Calculations on a pair of neutral Ne and Cu atoms in vacuum (lowest-energy spin-unrestricted solution found) with scalar-relativistic r2SCAN yield a N↑ − N↓ at 0.15 Å separation of 1, a N↑ − N↓ at 0.2 Å separation of 1, a N↑ − N↓ at 0.25 Å separation of 1, a N↑ − N↓ at 0.3 Å separation of 1, a N↑ − N↓ at 0.35 Å separation of 1 and a N↑ − N↓ at 0.4 Å separation of 1. With scalar-relativistic r2SCAN, we obtain for a pair of neutral Si and In atoms in vacuum (lowest-energy spin-unrestricted solution found) a N↑ − N↓ at 0.25 Å separation of 1, a N↑ − N↓ at 0.3 Å separation of 3, a N↑ − N↓ at 0.35 Å separation of 1, a N↑ − N↓ at 0.4 Å separation of 1, a N↑ − N↓ at 0.45 Å separation of 1 and a N↑ − N↓ at 0.5 Å separation of 1. Calculations on a pair of neutral Sb and Ta atoms in vacuum (lowest-energy spin-unrestricted solution found) with scalar-relativistic MP2 (remark: unlike r2SCAN's) yield a N↑ − N↓ at 1.1 Å separation of 0.00, a N↑ − N↓ at 1.8 Å separation of 0.00, a N↑ − N↓ at 2 Å separation of 0.00, a N↑ − N↓ at 2.2 Å separation of 0.00 and a N↑ − N↓ at 2.4 Å separation of 0.00. With scalar-relativistic r2SCAN, we obtain for an isolated pair of neutral V and Sb atoms (lowest electronic state found, spin-unrestricted) a N↑ − N↓ at 1.4 Å separation of 4, a N↑ − N↓ at 1.5 Å separation of 4, a N↑ − N↓ at 1.6 Å separation of 4 and a N↑ − N↓ at 1.8 Å separation of 2. Calculations on a pair of neutral Fe and Ba atoms in vacuum (lowest-energy spin-unrestricted solution found) with scalar-relativistic CCSD(T) (remark: unlike r2SCAN's) yield a N↑ − N↓ at 0.4 Å separation of 2 and a N↑ − N↓ at 0.5 Å separation of 2. Calculations on a pair of neutral Si and Rh atoms in vacuum (lowest-energy spin-unrestricted solution found) with scalar-relativistic Hartree-Fock (remark: unlike r2SCAN's) yield a N↑ − N↓ at 0.6 Å separation of 3. Calculations on an isolated pair of neutral He and W atoms (lowest electronic state found, spin-unrestricted) with scalar-relativistic r2SCAN yield a N↑ − N↓ at 0.1 Å separation of 4, a N↑ − N↓ at 0.125 Å separation of 4, a N↑ − N↓ at 0.15 Å separation of 4, a N↑ − N↓ at 0.2 Å separation of 4, a N↑ − N↓ at 0.25 Å separation of 4 and a N↑ − N↓ at 0.3 Å separation of 4. With scalar-relativistic r2SCAN, we obtain for a pair of neutral He and Na atoms in vacuum (lowest-energy spin-unrestricted solution found) a N↑ − N↓ at 2 Å separation of 1, a N↑ − N↓ at 2.2 Å separation of 1, a N↑ − N↓ at 2.4 Å separation of 1, a N↑ − N↓ at 2.6 Å separation of 1, a N↑ − N↓ at 2.8 Å separation of 1 and a N↑ − N↓ at 3 Å separation of 1. Calculations on a pair of neutral Mo and La atoms in vacuum (lowest-energy spin-unrestricted solution found) with scalar-relativistic LDA (remark: unlike r2SCAN's) yield a N↑ − N↓ at 0.6 Å separation of 3. Calculations on a pair of neutral V and Te atoms in vacuum (lowest-energy spin-unrestricted solution found) with scalar-relativistic ωB97M-V (remark: unlike r2SCAN's) yield a N↑ − N↓ at 1.4 Å separation of 3. Calculations on an isolated pair of neutral Ba and Ta atoms (lowest electronic state found, spin-unrestricted) with scalar-relativistic CCSD(T) (remark: less sure, as one determinant describes the pair poorly; unlike r2SCAN's) yield a N↑ − N↓ at 2 Å separation of 1 and a N↑ − N↓ at 2.2 Å separation of 1. Calculations on a free pair of neutral zirconium atoms (lowest-energy spin-unrestricted solution found) with scalar-relativistic MP2 (remark: unlike r2SCAN's) yield a N↑ − N↓ at 0.3 Å separation of 2, a N↑ − N↓ at 1.3 Å separation of 2, a N↑ − N↓ at 1.4 Å separation of 2, a N↑ − N↓ at 1.5 Å separation of 2 and a N↑ − N↓ at 1.6 Å separation of 2. Calculations on a pair of neutral Cu and Sb atoms in vacuum (lowest-energy spin-unrestricted solution found) with scalar-relativistic ωB97M-V (remark: unlike r2SCAN's) yield a N↑ − N↓ at 0.4 Å separation of 0.00. Calculations on a pair of neutral Mg and P atoms in vacuum (lowest-energy spin-unrestricted solution found) with scalar-relativistic MP2 (remark: unlike r2SCAN's) yield a N↑ − N↓ at 0.15 Å separation of 1. With scalar-relativistic r2SCAN, we obtain for a pair of neutral Sn and Sb atoms in vacuum (lowest-energy spin-unrestricted solution found) a N↑ − N↓ at 1.4 Å separation of 1, a N↑ − N↓ at 1.5 Å separation of 1, a N↑ − N↓ at 1.6 Å separation of 1, a N↑ − N↓ at 1.8 Å separation of 1, a N↑ − N↓ at 2 Å separation of 1 and a N↑ − N↓ at 2.2 Å separation of 1. Calculations on a pair of neutral Cr and Fe atoms in vacuum (lowest-energy spin-unrestricted solution found) with scalar-relativistic r2SCAN yield a N↑ − N↓ at 0.7 Å separation of 2, a N↑ − N↓ at 0.8 Å separation of 2, a N↑ − N↓ at 0.9 Å separation of 2, a N↑ − N↓ at 1 Å separation of 2, a N↑ − N↓ at 1.1 Å separation of 2 and a N↑ − N↓ at 1.2 Å separation of 2.